compound & space group & system & theory & strain energy Es [meV atom⁻¹] & half-trace of the in-plane stress tensor (compression negative) [GPa] \\
\hline
ordered Ge0.25Si0.75O2 & C2/m & -0.8% biaxial strain in the (001) plane & rigid-ion Morse (force field) & 2.091 & -4.893 \\
ordered Sn0.3125Ge0.6875 & Pm & +1.6% biaxial strain in the (001) plane & PBEsol & 4.973 & 1.974 \\